{"formula": "trigonal barium calcium sulfide Ba2CaS3", "sg": "P-3m1", "xc": "WC", "calculated largest gap near EF [eV]": 1.955, "calculated energy of the lowest unoccupied state relative to the highest occupied state [eV]": 1.955}
{"formula": "tetragonal lanthanum nickel manganese silicide La2Ni3MnSi4", "sg": "P-4m2", "xc": "DFT-HSE06", "magnetic moment per atom [Bohr magnetons per atom]": 0.41}
{"formula": "orthorhombic indium manganese fluoride InMnF3", "sg": "Ama2", "xc": "HISS", "remark": "not the ground state", "calculated band gap [eV]": 3.29}
{"formula": "hexagonal platinum boride Pt2B", "sg": "P63/mmc", "case": "Cd incorporated on the Pt sublattice, 1 out of 16", "xc": "optPBE-vdW", "DOS within ~0.4 eV of EF [states/eV per atom]": 0.426}